clean (110) facet of Mo, reaction MoCl5 → MoCl4* + Cl* at a full inhibitor layer of CF3COOH (bound by CF3COOH → C2OF3* + O* + ½ H2; 3.9 per nm²), less one molecule per cell,, 1.54 nm² supercell | r2SCAN+rVV10 (remark: not checked against measurements; from a constrained structure, not a true saddle; the inhibitors move aside, over an unknown barrier) | transition-state level, with the zero of energy at the separated reactants: -2.13 eV | reaction barrier from the adsorbed state: 0.38 eV
bare Cu(111), reaction [C5H4N]* + HfI4 → I* + [C5H4N]HfI3* at a full inhibitor layer of pyridine (bound by pyridine → C5H4N* + ½ H2; 4.7 per nm²), 1.48 nm² cell | r2SCAN+rVV10 (remark: not checked against measurements; a higher saddle may lie on the way; from a constrained structure, not a true saddle) | transition-state level, with the zero of energy at the separated reactants: 1.81 eV | reaction barrier from the adsorbed state: 2.42 eV
amorphous Ta2O5 with 4.7 OH per nm², reaction O-[C4H12NSi]* + HfCl4 → O-HfCl3* + [C4H12NSi]Cl at a full inhibitor layer of bis(dimethylamino)dimethylsilane (bound by SiMe2(NMe2)2 + H* → SiC4H12N* + C2H7N; 3.1 per nm²), 1.27 nm² cell | HSE06-D3(BJ)//r2SCAN+rVV10 (remark: not checked against measurements; one patch of a glass that a learned potential made; the slab has a lower form) | transition-state level, with the zero of energy at the separated reactants: 1.20 eV | reaction barrier from the adsorbed state: 1.73 eV | final-state energy with products adsorbed, relative to reactants at infinite separation: -0.09 eV | ΔE, separated reactants → separated products: -0.04 eV
pristine (100) surface of TiN, reaction RuCp2 → C10H9Ru* + H* (by C-H scission, with the H going to the surface's N; RuCp2 = bis(cyclopentadienyl)ruthenium) at a full inhibitor layer of pyridine (bound by pyridine → C5H4N* + ½ H2; 4.5 per nm²), less one molecule per cell,, 1.78 nm² supercell | optB88-vdW//r2SCAN+rVV10 (remark: not checked against measurements; a higher saddle may lie on the way; an unconfirmed saddle; other bonds change too; the inhibitors move aside, over an unknown barrier) | transition-state level, with the zero of energy at the separated reactants: 1.52 eV | reaction barrier from the adsorbed state: 2.25 eV | change in transition-state energy due to the inhibitor (inhibited − uninhibited, most favorable site on each): 1.22 eV
a-SiOCN (11 at.% H, Si40O40N18C10H14 supercell), reaction Si-N + H2 → Si-H + H-N of one molecule with one Si-N bond, at one 1.74 Å bond picked for a low transition state, with the attacked Si bonded to 1 O, 1 N and 2 C, and the leaving N to 1 H and 2 Si at angles of 113° and 121° to the bond | rev-vdW-DF2 on r2SCAN+rVV10 geometries (remark: barely checked against measurements; the glass is a bond-switching model; probably about 0.2 eV too low, to judge by coupled cluster on molecules; the highest of 2 saddles) | transition state energy ETS (referenced to the free gas and pristine glass): 1.76 eV | transition-state energy above the molecule's lowest state beside the bond: 1.90 eV
amorphous Si3N4 with 4.3 NH2 and 4.3 NH per nm², reaction N-H* + Ru(PhEt)(Et-chd) → N-Ru(PhEt)(Et-chd·H)* (Ru(PhEt)(Et-chd) = (1-ethyl-1,4-cyclohexadiene)(ethylbenzene)ruthenium), 1.16 nm² cell | optB88-vdW//r2SCAN+rVV10 (remark: r2SCAN+rVV10 missed its lab check on barriers; a lower path may exist; its edge-sharing tetrahedra may be unusually reactive; one patch of a glass that a learned potential made; the slab has a lower form) | transition-state level, with the zero of energy at the separated reactants: 0.44 eV
a-Al2O3 (7.2 OH/nm²), reaction O-H* + MoO2Cl2 → O-MoO2Cl* + HCl at a full inhibitor layer of acetylacetone (enol) (bound by Hacac + OH* → C5H7O2* + H2O; 3.6 per nm²), 1.11 nm² supercell | rev-vdW-DF2//r2SCAN+rVV10 (remark: not checked against measurements; one patch of a glass that a learned potential made; the slab has a lower form) | transition-state level, with the zero of energy at the separated reactants: 0.96 eV | reaction barrier from the adsorbed state: 1.30 eV | final-state energy with products adsorbed, relative to reactants at infinite separation: 0.72 eV | ΔE, separated reactants → separated products: 1.01 eV
wurtzite CoO(0001) with 5.7 bridging OH per nm² (a model of cobalt's native oxide), reaction O-H* + Hf(OiPr)4 → O-Hf(OiPr)3* + iPrOH (Hf(OiPr)4 = tetraisopropoxohafnium), 1.40 nm² cell | r2SCAN+rVV10 (remark: this method missed its lab check on barriers) | transition-state level, with the zero of energy at the separated reactants: -2.53 eV
a-SiO2 (4.1 OH/nm²), reaction OH* + imidazole → N2C3H3* + H2O, 1.45 nm² supercell | optB88-vdW//r2SCAN+rVV10 (remark: r2SCAN+rVV10 missed its lab check on barriers; one patch of a glass that a learned potential made; the reference surface relaxed to a lower form; the slab has a lower form) | transition-state level, with the zero of energy at the separated reactants: 0.70 eV
a-HfO2 (6.7 OH/nm²), reaction O-H* + AlMe2(OiPr) → O-AlMe2* + iPrOH (AlMe2(OiPr) = isopropoxodimethylaluminium), 1.19 nm² supercell | rev-vdW-DF2//r2SCAN+rVV10 (remark: r2SCAN+rVV10 missed its lab check on barriers; one patch of a glass that a learned potential made) | transition-state level, with the zero of energy at the separated reactants: -2.00 eV
clean (110) facet of W, reaction AlMe2(OiPr) → AlC4H10O* + CH3* (AlMe2(OiPr) = isopropoxodimethylaluminium) at a full inhibitor layer of acetic acid (bound by AcOH → C2H3O2* + ½ H2; 7.4 per nm²), 1.48 nm² supercell | r2SCAN+rVV10 (remark: not checked against measurements; from a constrained structure, not a true saddle) | transition-state level, with the zero of energy at the separated reactants: 5.89 eV | reaction barrier from the adsorbed state: 7.39 eV | change in transition-state energy due to the inhibitor (inhibited − uninhibited, most favorable site on each): 8.87 eV
fluorine-doped silicate glass (SiOF) with 7 at% F (Si36F8O68 supercell), reaction Si-O + H2 → Si-H + H-O of one molecule with one Si-O bond, one typical bond, r = 1.62 Å, θ(Si–O–Si) = 150°, nearest neighbors of attacked Si: 4 O, of leaving O: 2 Si | PBE0-D3(BJ) on r2SCAN+rVV10 geometries (remark: barely checked against measurements; the glass is a bond-switching model; probably about 0.2 eV too low, to judge by coupled cluster on molecules) | transition state energy ETS (referenced to the free gas and pristine glass): 2.59 eV | transition-state energy above the molecule's lowest state beside the bond: 2.74 eV
clean (0001) facet of Ru, reaction HfCl4 → HfCl3* + Cl* at a full inhibitor layer of trichloro(propyl)silane (bound by Si(nPr)Cl3 → SiC3H7Cl* + 2 Cl*; 1.3 per nm²), 1.57 nm² supercell | r2SCAN+rVV10 (remark: not checked against measurements; a higher saddle may lie on the way; the inhibitors move aside, over an unknown barrier) | transition-state level, with the zero of energy at the separated reactants: -2.11 eV | reaction barrier from the adsorbed state: 0.30 eV | change in transition-state energy due to the inhibitor (inhibited − uninhibited, most favorable site on each): 0.71 eV
hydrogenated silicon nitride glass (SiN:H, H atomic fraction 20%) represented by Si44N62H26, reaction Si-H + H2 → Si-H + H2 of one molecule with one Si-H bond, minimum encountered when sampling such bonds | PBE0-D3(BJ) on r2SCAN+rVV10 geometries (remark: barely checked against measurements; the glass is a bond-switching model; probably about 0.2 eV too low, to judge by coupled cluster on molecules) | transition state energy ETS (referenced to the free gas and pristine glass): 1.60 eV
a-SiBCN (8 at.% H, Si28B24N54C8H10 supercell), reaction B-C + NH3 → B-NH2 + H-C of one molecule with one B-C bond, for one typical 1.57 Å bond joining the target B (neighbors: 2 N, 1 C) to the leaving C (neighbors: 2 B, 2 Si, angles to this bond 108°, 113° and 114°) | rev-vdW-DF2 on r2SCAN+rVV10 geometries (remark: barely checked against measurements; the glass is a bond-switching model; this glass's gap and easiest reactions may be those of defects; probably about 0.2 eV too low, to judge by coupled cluster on molecules) | transition state energy ETS (referenced to the free gas and pristine glass): 1.88 eV | transition-state energy above the molecule's lowest state beside the bond: 2.12 eV
a-TiO2 (4.1 OH/nm²), reaction [C5H5N]H* + Hf(NMe2)4 → [C5H5N]Hf(NMe2)3* + HNMe2 (Hf(NMe2)4 = tetrakis(dimethylamido)hafnium) at a full inhibitor layer of pyridine (bound by pyridine + H* → C5H6N*; 1.4 per nm²), less one molecule per cell,, 1.46 nm² supercell | r2SCAN+rVV10 (remark: not checked against measurements; a higher saddle may lie on the way; from a constrained structure, not a true saddle; one patch of a glass that a learned potential made) | transition-state level, with the zero of energy at the separated reactants: -1.00 eV | reaction barrier from the adsorbed state: 1.31 eV